According to r2SCAN+SOC, CsInP2Se7 in C2, no. 5 has a magnitude of the valence-band spin splitting of 25 meV, a valence-band spin-splitting coefficient α of 0.14 eV Å and a SOC-induced conduction-band spin splitting of 29 meV.

At the r2SCAN level, Co4ZnGa3 in R-3m, no. 166 shows an elastic modulus c11 of 314 GPa, an elastic modulus c12 of 98.6 GPa, an elastic modulus c13 of 75.4 GPa, an elastic modulus c33 of 337 GPa, an elastic modulus c44 of 83.5 GPa and an elastic modulus c14 of -33.0 GPa.

According to r2SCAN+rVV10, Th3Bi2N2 in C2/m, no. 12 has an interband absorption edge of 0.36 eV, an absorptance averaged over the solar spectrum in the opaque limit of 58 %, a daylight transmission at 10 nm thickness of 30 %, a bandwidth of hyperbolic dispersion of 0.00 eV and a mean ε2 over 800–2500 nm (interband only, no Drude term) of 8.2.

At the r2SCAN+rVV10 level, CsLaMnS3 in Cmcm shows a nearest-neighbour Mn–S distance of 2.36 Å, a nearest-neighbour La–S distance of 2.88 Å and a nearest-neighbour Cs–S distance of 3.57 Å.

According to r2SCAN, Fe-57 Moessbauer spectrometry of CeFeRhSi2 in I-4m2, no. 119 has a Fe isomer shift relative to α-Fe of 0.23 mm/s.

According to r2SCAN+rVV10, Eu2AsI in R-3m, no. 166 has a total magnetic moment per atom of 3.5 μB/atom.

According to r2SCAN, Y6As3TeS2 in C2/m, no. 12 has a color coordinate L* of 51, a redness (a*) of -5, a CIELAB b* of -13 and a CIELAB chroma C* of 14.

At the r2SCAN level, EuIr2B2 in Fddd, no. 70 shows a Vzz at the Eu nucleus of 11.8 ×10²¹ V/m², an EFG asymmetry (Eu) of 0.11, a magnitude of the Eu quadrupole coupling constant of 258 MHz, a highest Eu NQR frequency of 77.3 MHz, a Vzz at the B nucleus of -1.24 ×10²¹ V/m² and an EFG asymmetry (B) of 0.97.

According to r2SCAN+U, MnIn(BF4)2 in P-3m1, no. 164 has an electron occupation of the 2p subshell per boron atom of 0.8, a barycentre of the filled part of the B 2p band referenced to the valence band edge Ev of -10.60 eV, an electron occupation of the 2p subshell per fluorine atom of 5.2 and a barycentre of the filled part of the F 2p band referenced to the valence band edge Ev of -8.10 eV.

According to r2SCAN, PtCrSnO6 in P42nm, no. 102 has an electron occupation of the 5d subshell per platinum atom of 7.5, a barycentre of the filled part of the Pt 5d band referenced to the valence band edge Ev of -4.22 eV, an electron occupation of the 3d subshell per chromium atom of 4.0, a barycentre of the filled part of the Cr 3d band referenced to the valence band edge Ev of -3.12 eV, an electron occupation of the 5s subshell per tin atom of 0.6 and a barycentre of the filled part of the Sn 5s band referenced to the valence band edge Ev of -7.45 eV.

According to r2SCAN, Ag4Au4Sb in I4/mmm, no. 139 has an elastic modulus c11 of 161 GPa, an elastic modulus c12 of 85.4 GPa, an elastic modulus c13 of 98.7 GPa, an elastic modulus c33 of 132 GPa, an elastic modulus c44 of 24.8 GPa and an elastic modulus c66 of 7.4 GPa.

According to r2SCAN, Ca3Zn4Ge4 in Immm, no. 71 has a nearest-neighbour Zn–Ge distance of 2.40 Å, a nearest-neighbour Ca–Zn distance of 3.18 Å and a nearest-neighbour Ca–Ge distance of 3.19 Å.

At the r2SCAN+rVV10 level, La5As4S in Immm, no. 71 shows an incompressibility of 75 GPa.

According to r2SCAN, BaZn2Ge2 in I4/mmm, no. 139 (remark: metallic, and in good metals electrons carry most of the heat) has a carrier thermal conductivity at 300 K according to the Wiedemann–Franz law of 18 W/(m·K), a bulk modulus divided by modulus of rigidity of 1.51, a compressional wave velocity of 4.19 km/s, a sound velocity vT (shear mode) of 2.49 km/s, a mean sound speed of 2.75 km/s, a Debye temperature (ΘD) of 294 K and a minimum lattice thermal conductivity κ_min of 0.66 W/(m·K).

According to r2SCAN, Ca6Mg2Rh in Fm-3m, no. 225 has a real permittivity ε′ at 633 nm of -8.8 and an imaginary part of the dielectric function at 633 nm of 5.2.

According to r2SCAN, Rh2HfSi in Cmcm, no. 63 has an elastic modulus c44 of 60.1 GPa, an elastic modulus c55 of 117 GPa and an elastic modulus c66 of 112 GPa.